the gas-phase dissociation Nb(NtBu)(OH)2⁺ → Nb(OH)2⁺ + NtBu was studied in ωB97M-V//ωB97X-D3(BJ) (remark: not checked against measurements), where its reaction energy for dissociation at 0 K equals 5.20 eV. The reaction Ru(EtCp)2 → Ru(EtCp)* + EtCp* (Ru(EtCp)2 = bis(ethylcyclopentadienyl)ruthenium) on a-HfO₂ with an OH site density of 6.7 sites/nm² (1.19 nm² supercell) was studied in r²SCAN+rVV10 (remark: this method missed its lab check on barriers; one patch of a glass that a learned potential made; the saddle may be that of another motion), where its transition-state energy relative to the separated reactants equals 1.72 eV. Within DFT (PBEsol), randomly placed Si atoms on Ir sites in iridium (Fm-3m) (2.9 defects per 100 lattice sites) is found to have a density of states at the Fermi level of 0.87 states/(eV atom). The reaction Si-O + H2 → Si-H + H-O of one molecule with one Si-O bond in organosilica glass (SiCOH) with Si:CH3 = 3:2 (model composition Si₂₇C₁₈O₄₅H₅₄) (pre-reaction complex at a representative 1.61 Å Si–O bond, attacked Si coordinated by 4 O, leaving O by 2 Si at 145° to that bond) was studied in r²SCAN+rVV10 (remark: the glass is a bond-switching model), where its Bader effective charge of the Si being attacked equals 3.27 e, its Bader charge of the leaving oxygen equals -1.64 e, its Bader charge of the molecule's attacking hydrogen equals 0.02 e and its Bader charge q(H) of the transferred atom equals -0.02 e. Within RPBE + transition-state theory with a kT/h prefactor, oxygen vacancy near the a-SiO₂/a-InGaZnO₄ interface (model 2) (1.2 Å into the amorphous InGaZnO4 from interface 1, total charge 0, reaction: the O vacancy + H2 → 2 H on its cations) (remark: one path at one site in one model; the products have a lower arrangement; not checked against measurements) is found to have a decadic logarithm of the ZPVE-corrected rate constant of the reverse reaction in s⁻¹ at 125 °C of 7.9 and a decadic logarithm of the ZPVE-corrected rate constant of the reverse reaction in s⁻¹ at 400 °C of 10.2. Within r²SCAN+rVV10, layered hexagonal AlN doped with 4.17 cat% B, held flat (-1% biaxial strain relative to the wurtzite phase's (0001) plane, one Al₄₆B₂N₄₈ SQS cell) (remark: the same calculation in HSE06 missed its lab check) is found to have a computed E_gap (counting any defect levels) of 4.2 eV. Within HSE06 on r²SCAN geometries, an O atom (bonded to 1 In, 1 Ga and 1 Zn; 3.45 Å from the defect) at interstitial H (charge +1; as a hydroxyl; nearest metals In at 2.7 Å, In at 2.8 Å, In at 2.9 Å, In at 2.9 Å and In at 3.0 Å) in amorphous In-Ga-Zn-O (In:Ga:Zn = 2:3:1) (remark: such values missed their lab check; a learned potential made the glass) is found to have a ¹⁷O NMR quadrupolar coupling parameter C_Q of 5.53 MHz. H interstitial in amorphous In-Zn-O (In:Zn = 1:5) (N = 150 atoms, sample 3) was studied in HSE06 (relaxed in HSE06) + transition-state theory with r²SCAN prefactors (remark: a learned potential made the glass; the activation energy is too high, to judge by measurements), where its diffusion activation energy of the defect (charge state +1, 100–400 °C) equals 1.15 eV and its log10 of the diffusion prefactor in cm²/s (charge +1, 100 to 400 °C) equals -1.1.